DFT results

TS3, acid (H₃O⁺) hydrolysis of the Ge-O bond of Ge(OH)₃-OGe(OH)₃ (GeO₂ cluster), aq., 1 further explicit water, etchant at 1 mol/L, associative path; at this point: Ge-O breaks and H transfer by B3LYP-D4/C-PCM -> internuclear distance of the scissile Ge–O bond to the leaving group 2.812 Å, imaginary frequency (absolute value) 49 cm^-1
aqueous hydrolysis intermediate for Ge-O bond scission in the GeO₂ model cluster Ge(OH)₃-OGe(OH)₃ by H2O, 1 further explicit water, in pure water, associative path; at this point: adduct by B3LYP-D4/C-PCM -> internuclear distance of the scissile Ge–O bond to the leaving group 1.799 Å